According to r²SCAN, Ir-193 Moessbauer spectrometry of MgIr2B2 [I4/mmm, tetragonal] has an Ir quadrupole splitting of 5.37 mm/s, a principal component of the electric field gradient at the iridium site of 34.8 ×10²¹ V/m² and an EFG asymmetry (Ir) of 0.00.
At the r²SCAN level, ZrTaMn2Ir2Al2 [P-4m2, tetragonal] shows a principal component of the electric field gradient at the iridium site of -1.31 ×10²¹ V/m², an EFG asymmetry (Ir) of 0.29, a modulus of the iridium nuclear quadrupole coupling e²Qq/h of 25.8 MHz and a highest nuclear quadrupole resonance frequency of iridium of 13.1 MHz.
According to HSE06 + SOC, conduction-band electrons in CsNaSe [P4/nmm, tetragonal] has a S (300 K, doping 1e+18 cm⁻³) of -320 μV/K, a S (300 K, doping 1e+19 cm⁻³) of -141 μV/K and a S (300 K, doping 1e+20 cm⁻³) of -38 μV/K.
At the r²SCAN + SOC level, C5H11MnNO6 [Cc] shows a MAE/V of 0.0015 MJ/m³ and an E_MCA of 0.0020 meV per magnetic atom.
According to HSE06 + SOC, the interface of InAlAs (In fraction 0.25) with AlPSb (Sb fraction 0.5625) on a (001) In0.25Al0.75As substrate (remark: the electron barrier from the first layer into the second and hole barrier from the first layer into the second missed their lab checks) has an Ec(second layer) - Ec(first layer) of -0.198 eV.
According to HSE, valence-band holes in ErIr3B2 [P6/mmm, hexagonal] has a S (600 K, doping 1e+18 cm⁻³) of -9 μV/K, a S (600 K, doping 1e+19 cm⁻³) of -9 μV/K, a S (600 K, doping 1e+20 cm⁻³) of -9 μV/K and a S (600 K, doping 1e+21 cm⁻³) of -9 μV/K.
At the r²SCAN + SOC level, Bi3SeS3 [P2_1/m, monoclinic] (remark: The undoped crystal's own electrons and holes change the coefficient by 10 μV/K or more up to 10²¹ per cm³ at 300 K, up to 10²¹ at 600 K and up to 10²¹ at 900 K, and the second set's often at heavier doping and lower temperature too. Those values, of which some even have their sign reversed, hang on the overlap, and on giving electrons and holes the same relaxation time. r2SCAN can close a real gap. HSE06 gives these bands no gap) shows an intrinsic Seebeck coefficient at room temperature of -2 μV/K.
At the r²SCAN level, HfNi4P2 [P4_2/mnm, tetragonal] shows a width of the hyperbolic region of 0.00 eV.
At the r²SCAN level, Ir-193 Moessbauer spectrometry of iridium triarsenide [Im-3, cubic] shows an Ir quadrupole splitting of -0.40 mm/s, a principal component of the electric field gradient at the iridium site of -2.56 ×10²¹ V/m² and an EFG asymmetry (Ir) of 0.00.
At the r²SCAN + SOC level, WMnB [Pnma, orthorhombic] shows a MAE/V of 2.01 MJ/m³, an E_MCA of 0.40 meV per magnetic atom, an anisotropy field of 7.2 T, a hardness parameter κ of 2.28 and a theoretical limit of the magnetic energy product (BH)_max of 97 kJ/m³.
At the HSE level, V_O in a-SiNO (atomic ratio Si:N:O = 40:40:20) (mean of the individual site values) (remark: this method missed its lab check in oxides; a learned potential made the glass; only 4 of 12 sites gave a value) shows an Et − EV, vertical transition -2 → -1 of 2.61 eV and a vertical defect level below Ec, charge state -2 to -1 of 1.96 eV.
According to r²SCAN with HSE06 band edges, interstitial O in ZnTa2O6 [Pbcn] (in the growth that favours it most) (remark: further charges may be stable) has a formation energy at the VBM for charge state +3 of -0.41 eV and a formation energy at the VBM for charge state +2 of 0.57 eV.
According to HSE06 with a spin-orbit shift, a bilayer with hafnium triselenide on top of bismuth oxybromide has a computed band gap of the bottom layer of 3.008 eV and a computed band gap of the top layer of 1.053 eV.
At the r²SCAN + SOC level, FeRh6Zn [P4/mmm, tetragonal] shows a MAE/V of 0.45 MJ/m³ and an E_MCA of 0.31 meV per magnetic atom.
According to r²SCAN, Au-197 Moessbauer spectrometry of Mg5Ag4Au [P4/mmm, tetragonal] has an Au quadrupole splitting of -0.32 mm/s, a principal component of the electric field gradient at the gold site of -3.03 ×10²¹ V/m² and an EFG asymmetry (Au) of 0.00.
At the r²SCAN level, NaBaBO3 [C2/m] (at 300 K) shows an a-axis lattice thermal conductivity of a single 100 nm grain of 1.9 W/(m K), a κL ∥ b (within one 100 nm grain) of 1.8 W/(m K) and a lattice thermal conductivity along the c axis within a single 100 nm grain of 1.5 W/(m K).
At the r²SCAN level, BaMg2Ir [Cmcm, orthorhombic] shows a principal component of the electric field gradient at the iridium site of 13.9 ×10²¹ V/m², an EFG asymmetry (Ir) of 0.46, a modulus of the iridium nuclear quadrupole coupling e²Qq/h of 274 MHz and a highest nuclear quadrupole resonance frequency of iridium of 142 MHz.
At the r²SCAN+rVV10 with HSE06 band edges level, rhombohedral TiNb3O6(11-20)/cubic lead telluride (100) (remark: this method missed its lab check) shows an Ec(film) - Ec(substrate) of 0.29 eV.
According to r²SCAN, KSbO3-type Bi3Ir3O11 has a principal component of the electric field gradient at the iridium site of 16.2 ×10²¹ V/m², an EFG asymmetry (Ir) of 0.84, a modulus of the iridium nuclear quadrupole coupling e²Qq/h of 320 MHz and a highest nuclear quadrupole resonance frequency of iridium of 178 MHz.
At the r²SCAN level, silver(II) sulfate [P-1, triclinic] (at 300 kelvin) shows a frequency ω at which the normalized cumulative κL of 100 nm grains reaches 90% of 215 cm^-1.
According to r²SCAN, LiHfAu [P4/nmm, tetragonal] has an EFG asymmetry (Au) of 0.00, a modulus of the gold nuclear quadrupole coupling e²Qq/h of 195 MHz and a highest nuclear quadrupole resonance frequency of gold of 97.7 MHz.
According to r²SCAN, HgPdP2O7 [C2/c, monoclinic] has a principal component of the electric field gradient at the mercury site of -49.0 ×10²¹ V/m², an EFG asymmetry (Hg) of 0.80, a modulus of the mercury nuclear quadrupole coupling e²Qq/h of 459 MHz and a highest nuclear quadrupole resonance frequency of mercury of 253 MHz.
According to r²SCAN+U, HgCr2(P2O7)2 [P-1, triclinic] has a principal component of the electric field gradient at the mercury site of -40.7 ×10²¹ V/m², an EFG asymmetry (Hg) of 0.65, a modulus of the mercury nuclear quadrupole coupling e²Qq/h of 381 MHz and a highest nuclear quadrupole resonance frequency of mercury of 203 MHz.
According to r²SCAN, nickel phosphorus trisulfide [C2/m, monoclinic] has a Néel temperature TN of 120 K, a T_ord (mean field) of 219 K, a bandwidth of the spin-wave dispersion of 68 meV, a speed of the fastest magnons of 40 km/s and a minimum spin-wave velocity of 7.2 km/s. Measurements on NiPS3 (C2/m) find a Néel temperature of 155 K (31P NMR).